DFT results

MS1 gives Ba2CuSi3 (space group Fmmm, no. 69) (remark: doubtful: it includes the strain energy of another functional's geometry) a heat of formation of -0.37 eV/atom. DFT-PBEsol gives Au2C3SeS2 (space group P-1, no. 2) a heat of formation of 0.17 eV/atom. DFT-r2SCAN gives Nb2Mn3Si (space group P63/mmc, no. 194) a heat of formation of -0.31 eV/atom. DFT-r2SCAN gives In4Al5Ga3P6As6 (space group P1, no. 1) a heat of formation of -0.49 eV/atom. MACE-MPA-0 (machine-learned potential) predicts that Rh2InSn (space group I4/mmm, no. 139) (remark: doubtful: it relaxed to a cell whose proportions differ from the given one's by over 8%) has a heat of formation of -0.39 eV/atom. DFT-PBEsol gives LiSnBr3 (space group P21/m, no. 11) a heat of formation of -1.19 eV/atom. DFT-PBEsol predicts that BeCd3Se4 (space group P-43m) has a heat of formation of -0.58 eV/atom. PET-MAD-S 1.6 (machine-learned potential) gives Cu4SnGeTe6 (space group Cm, no. 8) a heat of formation of -0.15 eV/atom. DFT-PBEsol predicts that Sr4Cu4Sb3As (space group I4mm, no. 107) has a heat of formation of -0.66 eV/atom. DFT-r2SCAN predicts that Mg2CdZnO4 (space group Cm) has a heat of formation of -2.10 eV/atom. DFT-r2SCAN predicts that Li2CdSiSe4 (space group I-42m, no. 121) has a heat of formation of -0.97 eV/atom. DFT-HSE06 predicts that Co2Ni7 (space group P-31m, no. 162) (remark: doubtful: it includes the strain energy of another functional's geometry) has a heat of formation of -0.12 eV/atom. DFT-HSE06 predicts that GeSi3C3Sn (space group Amm2, no. 38) (remark: doubtful: it includes the strain energy of another functional's geometry) has a heat of formation of 0.27 eV/atom. PET-OMAD-S (machine-learned potential) gives Sc2Pt11AuIn2 (space group I4/mmm, no. 139) a heat of formation of -0.69 eV/atom. DFT (LDA) gives SrPdSb (space group P63/mmc, no. 194) (remark: doubtful: it includes the strain energy of another functional's geometry) a heat of formation of -0.89 eV/atom. rev-vdW-DF2 gives a nanosheet of BiSbSeTe2 (space group Cm, no. 8) (1-layer) a heat of formation of -0.14 eV/atom. mBEEF gives Zr2Ni3Ir (space group R-3m, no. 166) a heat of formation of -0.60 eV/atom. r²SCAN+rVV10 gives Ta4Ir5Zn (space group P4/mmm, no. 123) (remark: doubtful: it includes the strain energy of another functional's geometry) a heat of formation of -0.58 eV/atom. SevenNet-l3i5 (machine-learned potential) predicts that HfZrNi2GaSb (space group Fdd2, no. 43) has a heat of formation of -0.66 eV/atom. r²SCAN+D4 gives AuAlClBr3 (space group P1, no. 1) a heat of formation of -1.09 eV/atom. vdW-DF predicts that NaO3 (space group Imm2) (remark: doubtful: it includes the strain energy of another functional's geometry) has a heat of formation of -0.70 eV/atom. SevenNet-0 (machine-learned potential) gives Y2Co3RhB4C2 (space group C222) a heat of formation of -0.51 eV/atom. WC predicts that chalcopyrite BeGeAs2 (remark: doubtful: it includes the strain energy of another functional's geometry) has a heat of formation of -0.16 eV/atom. DFT-r2SCAN gives MgPb2SSe2 (space group P3m1, no. 156) a heat of formation of -0.92 eV/atom.